Simulation summary

In₂Al₃P₄As [R3m, no. 160], (11-20) surface plane, 6.0 Å film
functional: PBEsol
theoretical smallest direct gap: 0.568 eV

SnSiO₄ [C222₁, no. 20], bismuth substitutional on tin, 1 in 4
functional: AM05
theoretical widest band gap in the vicinity of the Fermi level: 1.994 eV
theoretical HOMO-LUMO energy gap ΔE_HL: 0.333 eV